Computed values

[B2GP-PLYP-D3(BJ)//ωB97X-D3(BJ)] gaseous SnCl2(OMe2), name: dichloro(dimethyl ether)tin (remark: not checked against measurements): ionization energy without geometry relaxation = 9.27 eV, IE_ad = 8.75 eV, adiabatic electron affinity (anion is a weakly bound complex of fragments) = 1.03 eV, vertical detachment energy (VDE) of the anion as a loosely bound fragment complex = 1.88 eV
[r2SCAN-D4//ωB97X-D3(BJ)] gaseous SnCp2, name: bis(cyclopentadienyl)tin (remark: not checked against measurements): ionization energy without geometry relaxation = 7.52 eV, IE_ad (rearranged cation structure) = 7.22 eV, AEA (anion rearranges) = 0.47 eV, VDE of the anion after isomerisation = 1.50 eV
[PBE0-D3(BJ)//ωB97X-D3(BJ)] gaseous NbO2F, name: fluorodioxoniobium (remark: not checked against measurements): ionization energy without geometry relaxation = 10.97 eV, IE_ad = 10.63 eV, vertical electron affinity (VEA) = 2.16 eV, adiabatic electron affinity = 2.29 eV, anion VDE = 2.45 eV
[PBE0-D3(BJ)//ωB97X-D3(BJ)] gaseous ZnH(OSiMe3), name: hydrido(trimethylsiloxo)zinc (remark: not checked against measurements): ionization energy without geometry relaxation = 9.43 eV, IE_ad = 8.72 eV, adiabatic electron affinity = 0.07 eV, anion VDE = 1.29 eV
[ωB97M-V//ωB97X-D3(BJ)] gaseous GeCl2(NH3), name: amminedichlorogermanium (remark: not checked against measurements): ionization energy without geometry relaxation = 9.27 eV, IE_ad = 8.68 eV, adiabatic electron affinity (anion is a weakly bound complex of fragments) = 0.84 eV, vertical detachment energy (VDE) of the anion as a loosely bound fragment complex = 1.89 eV
[PBE0-D3(BJ)//ωB97X-D3(BJ)] gaseous V(iPr)Cl3, name: trichloro(isopropyl)vanadium (remark: not checked against measurements): ionization energy without geometry relaxation = 8.61 eV, IE_ad (rearranged cation structure) = 8.19 eV, vertical electron affinity (VEA) = 2.65 eV, adiabatic electron affinity = 3.15 eV, anion VDE = 3.57 eV
[B2GP-PLYP-D3(BJ)//ωB97X-D3(BJ)] gaseous MnBr(CO), name: bromo(carbonyl)manganese (remark: not checked against measurements; spin-contaminated): ionization energy without geometry relaxation = 7.30 eV, IE_ad = 6.79 eV, vertical electron affinity (VEA) = 1.05 eV
[r2SCAN-D4//ωB97X-D3(BJ)] gaseous Si(nBu)Cl2, name: butyldichlorosilicon (remark: not checked against measurements): ionization energy without geometry relaxation = 8.09 eV, IE_ad = 6.80 eV, vertical electron affinity (VEA) = 1.08 eV, anion VDE = 2.71 eV
[PBE0-D3(BJ)//ωB97X-D3(BJ)] gaseous IrCl3Br, name: bromotrichloroiridium (remark: not checked against measurements; a ground state's spin is unsure): ionization energy without geometry relaxation = 10.08 eV, IE_ad = 9.13 eV, vertical electron affinity (VEA) = 4.17 eV, adiabatic electron affinity = 4.38 eV
[CCSD(T)//ωB97X-D3(BJ)] gaseous W(PF3), name: (trifluorophosphine)tungsten (remark: not checked against measurements; includes a large, rough spin-orbit shift; a ground state's spin is unsure): ionization energy without geometry relaxation = 7.33 eV, IE_ad = 6.80 eV
[r2SCAN-D4//ωB97X-D3(BJ)] gaseous Si(OH)(OtBu), name: (tert-butoxo)(hydroxo)silicon (remark: not checked against measurements): ionization energy without geometry relaxation = 8.73 eV, IE_ad = 8.08 eV
[B2GP-PLYP-D3(BJ)//ωB97X-D3(BJ)] gaseous HfCl(OMe), name: chloro(methoxo)hafnium (remark: not checked against measurements; the spin-orbit correction may lower a closed shell slightly too much): ionization energy without geometry relaxation = 7.34 eV, IE_ad = 6.82 eV, vertical electron affinity (VEA) = 0.56 eV, adiabatic electron affinity = 0.69 eV
[ωB97M-V//ωB97X-D3(BJ)] gaseous TaCl4(OPh), name: tetrachloro(phenoxo)tantalum (remark: not checked against measurements): ionization energy without geometry relaxation = 8.97 eV, IE_ad = 8.37 eV, vertical electron affinity (VEA) = 1.71 eV, adiabatic electron affinity = 2.41 eV, anion VDE = 2.75 eV
[CCSD(T)//ωB97X-D3(BJ)] gaseous Ni(CO)4, name: tetracarbonylnickel (remark: not checked against measurements; a large triples correction): ionization energy without geometry relaxation = 8.95 eV
[r2SCAN-D4//ωB97X-D3(BJ)] gaseous HfCl4(AsH3), name: (arsine)tetrachlorohafnium (remark: not checked against measurements): ionization energy without geometry relaxation = 9.90 eV, IE_ad = 9.37 eV, vertical electron affinity (VEA) = 0.60 eV, adiabatic electron affinity = 1.11 eV, anion VDE = 1.86 eV
[r2SCAN-D4//ωB97X-D3(BJ)] gaseous FeCpH, name: (cyclopentadienyl)hydridoiron (remark: not checked against measurements): ionization energy without geometry relaxation = 7.82 eV, IE_ad (rearranged cation structure) = 7.79 eV, vertical electron affinity (VEA) = 0.79 eV, adiabatic electron affinity = 0.84 eV, anion VDE = 0.86 eV
[PBE0-D3(BJ)//ωB97X-D3(BJ)] gaseous CoI(CO), name: carbonyliodocobalt (remark: not checked against measurements; the double hybrid and the other functionals disagree): ionization energy without geometry relaxation = 8.51 eV
[r2SCAN-D4//ωB97X-D3(BJ)] gaseous [Cu(iPr-amd)]2, name: (N,N'-diisopropylacetamidinato)copper dimer (remark: not checked against measurements; the double hybrid and the other functionals disagree): ionization energy without geometry relaxation = 5.78 eV, IE_ad = 5.86 eV
[CCSD(T)//ωB97X-D3(BJ)] gaseous CHFClBr, name: bromochlorofluoromethane: ionization energy without geometry relaxation = 11.14 eV, IE_ad = 10.80 eV
[r2SCAN-D4//ωB97X-D3(BJ)] gaseous Ru(C4H6)(CO)2, name: (butadiene)dicarbonylruthenium (remark: not checked against measurements): ionization energy without geometry relaxation = 8.17 eV, IE_ad = 7.31 eV, vertical electron affinity (VEA) = 1.05 eV, adiabatic electron affinity = 1.43 eV, anion VDE = 1.62 eV
[r2SCAN-D4//ωB97X-D3(BJ)] gaseous Ir(EtCp)2, name: bis(ethylcyclopentadienyl)iridium (remark: not checked against measurements): ionization energy without geometry relaxation = 4.51 eV, IE_ad = 3.85 eV, adiabatic electron affinity = 0.58 eV, anion VDE = 1.27 eV
[B2GP-PLYP-D3(BJ)//ωB97X-D3(BJ)] gaseous BF2Br, name: bromodifluoroborane: ionization energy without geometry relaxation = 11.73 eV, IE_ad = 11.37 eV
[ωB97M-V//ωB97X-D3(BJ)] gaseous Co(acac)3, name: tris(acetylacetonato)cobalt (remark: not checked against measurements): ionization energy without geometry relaxation = 7.94 eV, IE_ad = 7.51 eV, vertical electron affinity (VEA) = 0.48 eV, adiabatic electron affinity = 2.20 eV, anion VDE = 3.64 eV
[PBE0-D3(BJ)//ωB97X-D3(BJ)] gaseous Ti(NMe2)(OH)2, name: (dimethylamido)dihydroxotitanium (remark: not checked against measurements): ionization energy without geometry relaxation = 6.72 eV, IE_ad = 6.53 eV